DFT results

We ran r2SCAN+rVV10 on the reaction Al-O + NH3 → Al-NH2 + H-O of one molecule with one Al-O bond in Zr2Al2O7 (amorphous) (at one 1.83 Å bond picked for a low transition state, with the attacked Al bonded to 5 O, and the leaving O to 2 Al and 1 Zr at angles of 111° and 127° to the bond, with the molecule beside it, before it reacts) (remark: a learned potential made the glass) and found that its Al···O separation of the attacked centre and the leaving atom is 1.87 Å, its distance between the attacked Al and the N of the molecule is 2.08 Å, its distance d(N–H) between the molecule's N and the H being transferred is 1.02 Å and its O(leaving)–H(transferred) distance is 3.54 Å.

When the reaction Al-O + H2O → Al-OH + H-O of one molecule with one Al-O bond in Al2O3 (amorphous) (after reaction at a single typical 1.79 Å bond, target Al originally 4-fold coordinated by O, leaving O 3-fold by Al at 125° and 134° to the bond) is calculated with r2SCAN+rVV10 (remark: a learned potential made the glass; other bonds change too; the attacked bond doesn't fully break), the Al···O separation of the attacked centre and the leaving atom is 1.94 Å, the distance between the attacked Al and the O of the molecule is 1.91 Å, the distance d(O–H) between the molecule's O and the H being transferred is 3.53 Å and the O(leaving)–H(transferred) distance is 1.01 Å.

When the reaction Al-O + H2O → Al-OH + H-O of one molecule with one Al-O bond in amorphous Al2SiO5 (at one 1.87 Å bond picked as typical, with the attacked Al bonded to 5 O, and the leaving O to 4 Al at angles of 84°, 123° and 138° to the bond, in the product) is calculated with r2SCAN+rVV10 (remark: a learned potential made the glass; other bonds change too), the Al···O separation of the attacked centre and the leaving atom is 3.07 Å, the distance between the attacked Al and the O of the molecule is 1.86 Å, the distance d(O–H) between the molecule's O and the H being transferred is 3.25 Å and the O(leaving)–H(transferred) distance is 0.98 Å.

When the reaction Al-O + NH3 → Al-NH2 + H-O of one molecule with one Al-O bond in HfAl2O5 (amorphous) (at one 1.79 Å bond picked as typical, with the attacked Al bonded to 4 O, and the leaving O to 1 Al and 2 Hf at angles of 120° and 128° to the bond, with the molecule beside it, before it reacts) is calculated with r2SCAN+rVV10 (remark: a learned potential made the glass; other bonds change too), the Al···O separation of the attacked centre and the leaving atom is 1.79 Å, the distance between the attacked Al and the N of the molecule is 3.02 Å, the distance d(N–H) between the molecule's N and the H being transferred is 1.02 Å and the O(leaving)–H(transferred) distance is 3.67 Å.

We ran r2SCAN+rVV10 on the reaction Al-O + H2O → Al-OH + H-O of one molecule with one Al-O bond in MgAl2O4 (amorphous) (at the saddle point of the reaction at a single typical 1.78 Å bond, target Al 4-fold coordinated by O, leaving O 3-fold by Al at 112° and 117° to the bond) (remark: a learned potential made the glass; other bonds change too; the attacked bond doesn't fully break; a higher saddle may lie on the way) and found that its Al···O separation of the attacked centre and the leaving atom is 1.93 Å, its distance between the attacked Al and the O of the molecule is 2.08 Å, its distance d(O–H) between the molecule's O and the H being transferred is 1.50 Å and its O(leaving)–H(transferred) distance is 1.01 Å.